Simulation summary

PBEsol+DMFT gives CaCuO$_2$ (#65) (at a pressure of 8 GPa) a highest long-lived on-site d-electron moment in the paramagnetic (PM) phase of 0.765 Bohr magnetons and a maximum instantaneous local moment of a d shell of 0.910 Bohr magnetons. PBEsol+DMFT gives Hf5AlRh4 (P4/mmm) a highest long-lived on-site d-electron moment in the paramagnetic (PM) phase of 0.074 Bohr magnetons, a maximum instantaneous local moment of a d shell of 1.240 Bohr magnetons and a quasiparticle mass enhancement factor m*/m$_b$ of 1.052. PBEsol+DMFT predicts that Mo3Co2Cu3 (R32) (on the lattice of Mo3Ir2Cu3) has a highest long-lived on-site d-electron moment in the paramagnetic (PM) phase of 0.362 Bohr magnetons, a maximum instantaneous local moment of a d shell of 1.821 Bohr magnetons and a quasiparticle mass enhancement factor m*/m$_b$ of 1.402. PBEsol+DMFT gives Sc$_4$CoCu$_2$Ga (#166) ((10-10) in-plane biaxial strain of +2.4%) a highest long-lived on-site d-electron moment in the paramagnetic (PM) phase of 0.163 Bohr magnetons, a maximum instantaneous local moment of a d shell of 1.444 Bohr magnetons and a quasiparticle mass enhancement factor m*/m$_b$ of 1.055. PBEsol+DMFT gives V2Cu (Fmmm) (+0.8% biaxial strain in the (001) plane) a highest long-lived on-site d-electron moment in the paramagnetic (PM) phase of 0.238 Bohr magnetons, a maximum instantaneous local moment of a d shell of 1.908 Bohr magnetons and a quasiparticle mass enhancement factor m*/m$_b$ of 1.250. PBEsol+DMFT predicts that TiMnFe$_4$ (#216) (under +2.25% shear between [001] and [110]) has a highest long-lived on-site d-electron moment in the paramagnetic (PM) phase of 3.298 Bohr magnetons and a maximum instantaneous local moment of a d shell of 3.522 Bohr magnetons. PBEsol+DMFT gives RuCoCuAl (#99) (under +6.75% shear between [001] and [110]) a highest long-lived on-site d-electron moment in the paramagnetic (PM) phase of 0.503 Bohr magnetons, a maximum instantaneous local moment of a d shell of 1.496 Bohr magnetons and a quasiparticle mass enhancement factor m*/m$_b$ of 1.585. PBEsol+DMFT predicts that Co$_4$AuGa$_5$ (#123) has a highest long-lived on-site d-electron moment in the paramagnetic (PM) phase of 0.288 Bohr magnetons, a maximum instantaneous local moment of a d shell of 1.377 Bohr magnetons and a quasiparticle mass enhancement factor m*/m$_b$ of 1.492. PBEsol+DMFT gives TiWMn (I4mm) (-1% biaxial strain in the (110) plane) a highest long-lived on-site d-electron moment in the paramagnetic (PM) phase of 0.011 Bohr magnetons, a maximum instantaneous local moment of a d shell of 1.844 Bohr magnetons and a quasiparticle mass enhancement factor m*/m$_b$ of 1.155. PBEsol+DMFT gives CoPdAs (P4/nmm) a highest long-lived on-site d-electron moment in the paramagnetic (PM) phase of 0.042 Bohr magnetons, a maximum instantaneous local moment of a d shell of 1.389 Bohr magnetons and a quasiparticle mass enhancement factor m*/m$_b$ of 1.181. PBEsol+DMFT predicts that NiPt4Ag3 (P3m1) has a highest long-lived on-site d-electron moment in the paramagnetic (PM) phase of 0.522 Bohr magnetons, a maximum instantaneous local moment of a d shell of 1.045 Bohr magnetons and a quasiparticle mass enhancement factor m*/m$_b$ of 1.433. PBEsol+DMFT gives Fe$_4$NiAl$_2$ (#166) (at a pressure of 2 GPa) a highest long-lived on-site d-electron moment in the paramagnetic (PM) phase of 1.870 Bohr magnetons and a maximum instantaneous local moment of a d shell of 2.359 Bohr magnetons.